Simulation summary

DFT (r2SCAN) run on InAgS2 in R3m, no. 160 finished: mean net atomic charge of Ag from Bader analysis = 0.44 e, mean net atomic charge of In from Bader analysis = 1.44 e, mean net atomic charge of S from Bader analysis = -0.94 e
DFT (r2SCAN) run on HgCs2F6 in P6_3mc, no. 186 finished: mean net atomic charge of Cs from Bader analysis = 0.94 e, mean net atomic charge of Hg from Bader analysis = 1.77 e, mean net atomic charge of F from Bader analysis = -0.61 e
r2SCAN+U run on GdCrTeO6 in P-31c finished: mean net atomic charge of Gd from Bader analysis = 2.30 e, mean net atomic charge of Cr from Bader analysis = 1.89 e, mean net atomic charge of Te from Bader analysis = 3.43 e, mean net atomic charge of O from Bader analysis = -1.27 e
r2SCAN+U run on marinite Li2MnS2O8 finished: mean net atomic charge of Li from Bader analysis = 0.91 e, mean net atomic charge of Mn from Bader analysis = 1.64 e, mean net atomic charge of S from Bader analysis = 4.11 e, mean net atomic charge of O from Bader analysis = -1.46 e
DFT (r2SCAN) run on InZrRu2 in P4/mmm, no. 123 finished: mean net atomic charge of Ru from Bader analysis = -0.98 e, mean net atomic charge of Zr from Bader analysis = 1.60 e, mean net atomic charge of In from Bader analysis = 0.36 e
DFT (r2SCAN) run on FrSeO2F in P21/m finished: mean net atomic charge of Fr from Bader analysis = 0.93 e, mean net atomic charge of Se from Bader analysis = 2.05 e, mean net atomic charge of O from Bader analysis = -1.14 e, mean net atomic charge of F from Bader analysis = -0.70 e
r2SCAN+rVV10 run on Bi4InCa2 in I4/mmm, no. 139 finished: mean net atomic charge of Ca from Bader analysis = 1.38 e, mean net atomic charge of In from Bader analysis = -0.10 e, mean net atomic charge of Bi from Bader analysis = -0.66 e
r2SCAN+rVV10 run on YLaK2S4 in P2/m, no. 10 finished: mean net atomic charge of K from Bader analysis = 0.81 e, mean net atomic charge of La from Bader analysis = 1.91 e, mean net atomic charge of Y from Bader analysis = 2.04 e, mean net atomic charge of S from Bader analysis = -1.39 e
DFT (r2SCAN) run on TiZrSr2O6 in P4mm, no. 99 finished: mean net atomic charge of Sr from Bader analysis = 1.63 e, mean net atomic charge of Zr from Bader analysis = 2.63 e, mean net atomic charge of Ti from Bader analysis = 2.32 e, mean net atomic charge of O from Bader analysis = -1.37 e
DFT (r2SCAN) run on Zn5Pd6Sb in Cmmm, no. 65 finished: mean net atomic charge of Pd from Bader analysis = -0.45 e, mean net atomic charge of Zn from Bader analysis = 0.48 e, mean net atomic charge of Sb from Bader analysis = 0.31 e
r2SCAN+rVV10 run on HgKF in P4/nmm, no. 129 finished: mean net atomic charge of K from Bader analysis = 0.86 e, mean net atomic charge of Hg from Bader analysis = 0.00 e, mean net atomic charge of F from Bader analysis = -0.86 e
DFT (r2SCAN) run on Ca2AgBiS4 in Fmm2 finished: mean net atomic charge of Ag from Bader analysis = 0.45 e, mean net atomic charge of Ca from Bader analysis = 1.53 e, mean net atomic charge of Bi from Bader analysis = 1.32 e, mean net atomic charge of S from Bader analysis = -1.21 e
DFT (r2SCAN) run on Sr2Ca6IrAg in Fm-3m finished: mean net atomic charge of Sr from Bader analysis = 0.64 e, mean net atomic charge of Ca from Bader analysis = 1.01 e, mean net atomic charge of Ir from Bader analysis = -4.45 e, mean net atomic charge of Ag from Bader analysis = -2.89 e
DFT (r2SCAN) run on Al3PtY3Si2 in P-62m, no. 189 finished: mean net atomic charge of Y from Bader analysis = 1.57 e, mean net atomic charge of Pt from Bader analysis = -3.85 e, mean net atomic charge of Al from Bader analysis = 1.30 e, mean net atomic charge of Si from Bader analysis = -2.39 e
DFT (r2SCAN) run on MnMoSc2 in P4mm, no. 99 finished: mean net atomic charge of Sc from Bader analysis = 1.01 e, mean net atomic charge of Mo from Bader analysis = -1.16 e, mean net atomic charge of Mn from Bader analysis = -0.86 e
DFT (r2SCAN) run on Mg7In12Ga in R-3 finished: mean net atomic charge of Mg from Bader analysis = 1.44 e, mean net atomic charge of In from Bader analysis = -0.73 e, mean net atomic charge of Ga from Bader analysis = -1.31 e
DFT (r2SCAN) run on Pd5B in P2_1/c, no. 14 finished: mean net atomic charge of Pd from Bader analysis = -0.09 e, mean net atomic charge of B from Bader analysis = 0.46 e
DFT (r2SCAN) run on Co5MoTi4 in P4/mmm, no. 123 finished: mean net atomic charge of Ti from Bader analysis = 1.33 e, mean net atomic charge of Mo from Bader analysis = 0.28 e, mean net atomic charge of Co from Bader analysis = -1.12 e
r2SCAN+rVV10 run on BiSrNaBr6 in P-31c, no. 163 finished: mean net atomic charge of Na from Bader analysis = 0.89 e, mean net atomic charge of Sr from Bader analysis = 1.59 e, mean net atomic charge of Bi from Bader analysis = 1.54 e, mean net atomic charge of Br from Bader analysis = -0.67 e
DFT (r2SCAN) run on Sc5Ir4Ga in P4/mmm finished: mean net atomic charge of Sc from Bader analysis = 1.60 e, mean net atomic charge of Ir from Bader analysis = -1.72 e, mean net atomic charge of Ga from Bader analysis = -1.13 e
DFT (r2SCAN) run on Ho2MgGe2 in P4/mbm finished: mean net atomic charge of Ho from Bader analysis = 1.40 e, mean net atomic charge of Mg from Bader analysis = 1.04 e, mean net atomic charge of Ge from Bader analysis = -1.92 e
DFT (r2SCAN) run on La6HfO12 in R-3 finished: mean net atomic charge of La from Bader analysis = 2.14 e, mean net atomic charge of Hf from Bader analysis = 2.69 e, mean net atomic charge of O from Bader analysis = -1.30 e
DFT (r2SCAN) run on Sc2YNa3Se6 in C2/m, no. 12 finished: mean net atomic charge of Na from Bader analysis = 0.86 e, mean net atomic charge of Y from Bader analysis = 1.97 e, mean net atomic charge of Sc from Bader analysis = 1.83 e, mean net atomic charge of Se from Bader analysis = -1.37 e
DFT (r2SCAN) run on InPt3Mg2La3 in Amm2, no. 38 finished: mean net atomic charge of La from Bader analysis = 1.44 e, mean net atomic charge of Mg from Bader analysis = 1.40 e, mean net atomic charge of Pt from Bader analysis = -2.33 e, mean net atomic charge of In from Bader analysis = -0.13 e